When gaseous RhH2F (name: fluorodihydridorhodium) is calculated with PBE0-D3(BJ)//ωB97X-D3(BJ) (remark: not checked against measurements; a species has a lower, rearranged form), the vertical ionization energy is 9.95 eV, the vertical electron affinity is 1.04 eV and the adiabatic electron affinity is 2.20 eV.
We ran r²SCAN-D4//ωB97X-D3(BJ) on gaseous Si(OH)2 (name: dihydroxosilicon) (remark: not checked against measurements) and found that its vertical ionization energy is 9.42 eV and its adiabatic ionization energy is 8.79 eV.
When gaseous CoF4 (name: cobalt tetrafluoride) is calculated with r²SCAN-D4//ωB97X-D3(BJ) (remark: not checked against measurements), the vertical ionization energy is 14.12 eV, the vertical electron affinity is 4.16 eV, the adiabatic electron affinity is 4.62 eV and the anion vertical detachment energy is 4.93 eV.
We ran ωB97M-V//ωB97X-D3(BJ) on gaseous AlF(NH2) (name: amidofluoroaluminium) (remark: not checked against measurements) and found that its vertical ionization energy is 8.42 eV, its adiabatic ionization energy is 7.46 eV, its vertical electron affinity is 1.23 eV, its adiabatic electron affinity is 1.53 eV and its anion vertical detachment energy is 1.80 eV.
We ran ωB97M-V//ωB97X-D3(BJ) on gaseous B(SH) (name: (sulfanyl)boron) (remark: not checked against measurements) and found that its vertical ionization energy is 9.30 eV, its adiabatic ionization energy is 9.15 eV, its vertical electron affinity is 0.08 eV, its adiabatic electron affinity is 0.38 eV and its anion vertical detachment energy is 0.50 eV.
We ran B2GP-PLYP-D3(BJ)//ωB97X-D3(BJ) on gaseous SiCl2(OSiH3) (name: dichloro(siloxo)silicon) (remark: not checked against measurements) and found that its vertical ionization energy is 8.81 eV, its adiabatic ionization energy is 7.24 eV, its vertical electron affinity is 1.48 eV, its adiabatic electron affinity is 2.59 eV and its anion vertical detachment energy is 3.61 eV.
We ran r²SCAN-D4//ωB97X-D3(BJ) on gaseous TaF5(PH3) (name: pentafluoro(phosphine)tantalum) (remark: not checked against measurements) and found that its vertical ionization energy is 11.51 eV, its adiabatic ionization energy (the cation is in loosely held pieces) is 9.64 eV, its vertical electron affinity is 0.32 eV, its adiabatic electron affinity is 0.81 eV and its anion vertical detachment energy is 1.60 eV.
When gaseous RhI(CO)3 (name: tricarbonyliodorhodium) is calculated with PBE0-D3(BJ)//ωB97X-D3(BJ) (remark: not checked against measurements), the vertical ionization energy is 8.62 eV, the adiabatic ionization energy is 8.60 eV and the adiabatic electron affinity is 1.80 eV.
When gaseous SiF (name: fluorosilylidyne radical) is calculated with B2GP-PLYP-D3(BJ)//ωB97X-D3(BJ) (remark: not checked against measurements), the vertical ionization energy is 7.44 eV, the vertical electron affinity is 0.70 eV and the anion vertical detachment energy is 0.85 eV.
When gaseous SiMe2(SiH3) (name: dimethyl(silyl)silicon) is calculated with ωB97M-V//ωB97X-D3(BJ) (remark: not checked against measurements), the vertical ionization energy is 7.22 eV, the adiabatic ionization energy is 6.38 eV, the vertical electron affinity is 0.74 eV, the adiabatic electron affinity is 1.43 eV and the anion vertical detachment energy is 1.99 eV.
We ran B2GP-PLYP-D3(BJ)//ωB97X-D3(BJ) on gaseous Mo(O2CH)2 (name: bis(formato)molybdenum) (remark: not checked against measurements) and found that its vertical ionization energy is 8.63 eV and its adiabatic ionization energy is 7.95 eV.
We ran r²SCAN-D4//ωB97X-D3(BJ) on gaseous TiCl(OEt) (name: chloro(ethoxo)titanium) (remark: not checked against measurements) and found that its vertical ionization energy is 7.27 eV, its adiabatic ionization energy is 6.95 eV, its vertical electron affinity is 0.65 eV, its adiabatic electron affinity is 0.70 eV and its anion vertical detachment energy is 0.74 eV.